Li4Ni3Ti3Nb2O16 (Cm) was studied in r2SCAN+U, where its G equals 67 GPa and its Young's modulus equals 173 GPa.
Within r²SCAN, Zr2ZnC (Cmcm) is found to have an E_form of -0.69 eV per atom.
Within r²SCAN, Ni7Si (Fm-3m) is found to have a magnetic moment per atom of 0.46 Bohr magnetons per atom.
Within r²SCAN, SrPr2Si2S8 (Cc) is found to have a volume of 24.6 A^3/atom.
K2P (R-3m) was studied in r²SCAN, where its crystallographic density Dx equals 1.95 g/cm^3, its energy relative to the most stable decomposition products equals 35 meV per atom and its cohesive energy equals 2.09 eV per atom.
Within HSE, Cs2AgMnCl6 (I4/mmm) is found to have a calculated electronic band gap of 1.19 eV.
Li6Sn2O7 (P-1) was studied in HSE, where its calculated direct band gap equals 4.64 eV and its calculated fundamental gap including spin–orbit effects equals 4.64 eV.
HfTa2N (P4/nmm) was studied in r²SCAN, where its G equals 84 GPa and its Young's modulus equals 225 GPa.
Within r²SCAN, a (11-22) slab of hexagonal Mn5Si3 is found to have an E_surf of 1.74 J/m^2.
The (20-21) surface of Hf4GaN2 (P63/mmc) was studied in r²SCAN, where its E_surf equals 1.94 J/m^2.
A (112) slab of BiFeO (C2/m) was studied in r²SCAN (remark: perhaps lowered by a distortion), where its E_surf equals 0.41 J/m^2.
La6CoIn2 (C2/m) was studied in r²SCAN, where its E_form equals -0.36 eV per atom.
La3GdO (Pm-3m) was studied in HSE, where its calculated electronic band gap equals 0.00 eV.
Within AFQMC on cohesion (with the RPA's size correction), cubic perovskite rubidium lead trichloride (Pm-3m) is found to have an auxiliary-field QMC cohesive energy E_coh of 3.32 eV per atom and a relative correlation contribution to the cohesive energy of 33 %.
Within r²SCAN, the (103) surface of ScRh2Si2 (I4/mmm) is found to have a work function Φ of 4.50 eV.
Within HSE, Li2Mn3O7 (P-1) is found to have a calculated direct band gap of 3.56 eV.
LiVF3 (R3c) was studied in r2SCAN+U, where its E_form equals -3.05 eV per atom.
A (103) slab of MgBeTe2 (I-42d) was studied in r2SCAN+rVV10, where its E_surf equals 0.61 J/m^2.
Within r2SCAN+U, Na2CuF4 (P21/c) (remark: the magnetic order is undecided) is found to have a magnetic moment per atom of 0.14 Bohr magnetons per atom.
CaPd3O4 (Pm-3n) was studied in r²SCAN, where its bulk modulus B0 equals 184 GPa.
Within HSE06+D3, C6H5OF (fluorophenol) (P21) is found to have a volume of 9.6 A^3/atom.
MgFe2Cr3O8 (R3m) was studied in spin-polarised G₀W₀@HSE06 (with PBEsol+U's spin-orbit coupling added), where its conduction-band-edge exchange splitting ΔEex (G₀W₀/HSE06 + SOC) equals 0.00 eV, its fundamental gap from one-shot GW on top of HSE06 including spin–orbit effects equals 2.48 eV and its E(lowest empty d) − E_CBM (G₀W₀/HSE06 + SOC) equals 0.00 eV.
CuV2O6 (P-1) was studied in DFT (HSE06), where its Eg (HSE06 starting point for G₀W₀) equals 3.31 eV.
Within r²SCAN, a (111) slab of LiTl2GaF6 (Fm-3m) (remark: may be polar) is found to have an E_surf of 0.51 J/m^2.